With DFT (LDA), we obtain for In2Ge2O7 (Fd-3m) (+2% biaxial strain in the (001) plane) an average electron effective mass of 0.19 m_e.

With DFT-r2SCAN, we obtain for Al6ZnSiN8 (Pm, monoclinic) an average electron effective mass of 0.30 m_e.

Calculations on GeSi3O8 (C2/m, monoclinic) (+2% equibiaxial strain in (100), other strain components zero) with DFT-PBE yield an average electron effective mass of 0.38 m_e.

Calculations on Sn2ZnCdO6 (R3, rhombohedral) with DFT-PBEsol yield an average electron effective mass of 0.17 m_e.

Calculations on ScSi2TaO8 (I-4m2, tetragonal) (-0.75% (110) biaxial strain) with rSCAN yield an average electron effective mass of 1.73 m_e.

With DFT (LDA), we obtain for K4SbTaO6 (P3, trigonal) (remark: doubtful) an average electron effective mass of 1.42 m_e.

Calculations on LiNbO3-type MgSiO3 (-1.2% (0001) biaxial strain) with DFT-r2SCAN yield an average electron effective mass of 0.44 m_e.

Calculations on chalcopyrite MgSiN2 (I-42d) (-0.5% uniaxial strain along [001]) with SCAN (remark: doubtful: the differences between the cells may be largely numerical noise or rounding) yield an average electron effective mass of 0.42 m_e.

Calculations on Y2GeSiO7 (Cm, monoclinic) (uniaxial [001] strain of +3%) with DFT-PBE yield an average electron effective mass of 0.50 m_e.

Calculations on LuScAlN3 (Imm2) with DFT-PBE (remark: doubtful) yield an average electron effective mass of 0.26 m_e.

Measurements on unstrained RbCl (Fm-3m) find an electron mass of 1.038 m_e (polaron mass, cyclotron resonance). With PBEsol+SOC, we obtain for CsCl-type RbCl (-0.5% (110) biaxial strain) an average electron effective mass of 0.36 m_e.

Calculations on Hg2CdMgSe4 (Pmm2, orthorhombic) with DFT-r2SCAN yield an average electron effective mass of 0.07 m_e.